gallium aluminum bismuth arsenide (Ga2Al2Bi3As) [Fmm2] by DFT-r2SCAN (remark: doubtful: it includes the strain energy of another functional's geometry) → GaAlBi2–GaAlAs2 mixing energy (P-4m2 endmembers as reference) 28.15 meV/atom